{"formula": "beta-quartz SiO2", "case": "-1.5% uniaxial strain along [1-100]", "xc": "PET-OMAD-S (machine-learned potential)", "energy relative to the unstrained structure [meV/atom]": 1.129, "uniaxial normal stress (compression negative) [GPa]": -1.718}
{"formula": "ZrW2MoN4", "sg": "P3m1", "case": "+3% uniaxial strain along [11-20], other dimensions held", "xc": "r2SCAN meta-GGA", "remark": "doubtful", "energy relative to the unstrained structure [meV/atom]": 15.37}
{"formula": "ordered Hg0.75Zn0.25Se0.5Te0.25S0.25", "sg": "Pm", "case": "-2% biaxial strain in the (001) plane", "xc": "AM05", "energy relative to the unstrained structure [meV/atom]": 5.377, "average in-plane stress (tensile positive) [GPa]": -1.519}
{"formula": "AlCu", "sg": "R-3m", "case": "+2.4% biaxial strain in the (10-10) plane, other dimensions held", "xc": "EAM (force field)", "energy relative to the unstrained structure [meV/atom]": 15.32, "average in-plane stress (tensile positive) [GPa]": 7.545}
{"formula": "MoSSe", "sg": "P-3m1", "case": "+4.5% uniaxial strain along [0001]", "xc": "PET-OMAD-S+D3(BJ) (machine-learned potential)", "energy relative to the unstrained structure [meV/atom]": 7.554, "uniaxial normal stress (compression negative) [GPa]": 2.783}
{"formula": "Ir3Pt", "sg": "Cmmm", "case": "+2.4% uniaxial strain along [100], other dimensions held", "xc": "PET-OMAD-S (machine-learned potential)", "energy relative to the unstrained structure [meV/atom]": 12.87, "uniaxial normal stress (compression negative) [GPa]": 11.60}
{"formula": "half-Heusler ZrNiSn", "sg": "F-43m", "case": "+2% biaxial strain in the (001) plane", "xc": "DFT (PBEsol)", "energy relative to the unstrained structure [meV/atom]": 12.63, "average in-plane stress (tensile positive) [GPa]": 5.316}
{"formula": "kesterite-type Cu2ZnSnS4", "case": "+1.6% biaxial strain in the (001) plane, other dimensions held", "xc": "MACE-MPA-0 (machine-learned potential)", "energy relative to the unstrained structure [meV/atom]": 4.278, "average in-plane stress (tensile positive) [GPa]": 2.020}
{"formula": "HfTaNbN3", "sg": "Cm", "case": "+1.12% shear strain between [001] and [010]", "xc": "MACE-MPA-0 (machine-learned potential)", "energy relative to the unstrained structure [meV/atom]": 0.727, "shear stress component [GPa]": 1.879}
{"formula": "MnFe2Si", "sg": "Fm-3m", "case": "+2% uniaxial strain along [111]", "xc": "PET-OMat-S (machine-learned potential)", "energy relative to the unstrained structure [meV/atom]": 5.126, "uniaxial normal stress (compression negative) [GPa]": 7.505}
{"formula": "WTiSi2", "sg": "Pmc2_1", "case": "+1.5% uniaxial strain along [010]", "xc": "PET-OMat-S (machine-learned potential)", "energy relative to the unstrained structure [meV/atom]": 3.244, "uniaxial normal stress (compression negative) [GPa]": 4.809}
{"formula": "cubic CdTe", "case": "+0.5% uniaxial strain along [001]", "xc": "DFT (PBE)", "energy relative to the unstrained structure [meV/atom]": 0.061, "uniaxial normal stress (compression negative) [GPa]": 0.105}
{"formula": "ordered Si1.5Sn0.5C", "sg": "P3m1", "case": "+1.2% biaxial strain in the (0001) plane", "xc": "PET-OMat-S (machine-learned potential)", "energy relative to the unstrained structure [meV/atom]": 2.818, "average in-plane stress (tensile positive) [GPa]": 2.344}
{"formula": "Pt3PdSi2", "sg": "Amm2", "case": "-1% biaxial strain in the (010) plane", "xc": "MACE-MPA-0 (machine-learned potential)", "energy relative to the unstrained structure [meV/atom]": 1.469, "average in-plane stress (tensile positive) [GPa]": -1.596}
{"formula": "Hf5C2N3", "sg": "R-3m", "case": "-2.4% biaxial strain in the (0001) plane", "xc": "MACE-MPA-0 (machine-learned potential)", "energy relative to the unstrained structure [meV/atom]": 25.18, "average in-plane stress (tensile positive) [GPa]": -14.56}
{"formula": "ordered CdSe0.5Te0.5", "sg": "P3m1", "case": "+3% biaxial strain in the (0001) plane", "xc": "r2SCAN meta-GGA", "energy relative to the unstrained structure [meV/atom]": 12.46, "average in-plane stress (tensile positive) [GPa]": 2.155}